DFT-PBEsol predicts that SnCd₂O₄ (C2/m) (remark: without LO-TO splitting) has a top zone-centre optical mode of 625 cm⁻¹.
HISS gives SiGe8C (R3m) a DOS within ~0.2 eV of E_F of 0.035 states/eV per atom.
SevenNet-l3i5 (machine-learned potential) predicts that SnMgCl₆ (R3̄) has an elastic stiffness constant C44 of 21.20 GPa, a Poisson's ratio (Hill) of 0.232, a polycrystalline longitudinal sound velocity of 4.035 km s⁻¹, an isotropic aggregate V_S of 2.383 km s⁻¹ and an elastic Debye temperature θ_D of 270.6 K.
DFT-r2SCAN predicts that SnCu₂S₂Se (Imm2) has a volume per atom of 21.0 Å³/atom.
DFT-HSE06 gives Sn₂Cu₂AuAg₃ (Amm2) a volume per atom of 17.6 Å³/atom.
DFT-r2SCAN predicts that In₂ZnLaAl (I4̄m2) has a DOS within ~0.2 eV of E_F of 0.302 states/eV per atom, a direction-averaged ω_p of 3.445 eV, a basal-plane Drude plasma energy ħω_p of 3.741 eV, a c-axis Drude plasma frequency of 2.759 eV, a direction-averaged ρλ of 28.36 10⁻¹⁶ Ω m² and a ρ_0λ within the basal plane of 25.52 10⁻¹⁶ Ω m².
DFT (LDA) predicts that GeSi₆C (P3m1) (ε_biax = +1.5% in the (0001) plane) has a DOS within ~0.2 eV of E_F of 0.087 states/eV per atom, a strain-induced change in total energy of 5.293 meV/atom and a mean in-plane stress σ_∥ (positive = tensile) of 3.232 GPa.
DFT-PBEsol predicts that Na₅H₃F₂ (C2/m) has a bulk elastic modulus of 32 GPa.
DFT-r2SCAN gives AlIn₃PSb₃ (P3m1) a DOS within ~0.2 eV of E_F of 0.041 states/eV per atom.
DD-RSH-CAM gives WPtBaO₆ (P312) a calculated band gap of 4.48 eV.
DFT-HSE06 predicts that GaHf₂C (R3̄m) (uniaxial [112̄0] strain of -0.75%) has a DOS within ~0.2 eV of E_F of 0.230 states/eV per atom, a Fermi velocity averaged over the Fermi surface of 6.625 10⁵ m/s, a strain-induced change in total energy of 0.733 meV/atom and a stress along the uniaxial loading direction (positive for tension) of -1.942 GPa.
DFT-PBEsol gives BaCu2Al (R-3m) (+0.75% uniaxial strain along [0001]) (remark: without LO-TO splitting) a top zone-centre optical mode of 323 cm⁻¹.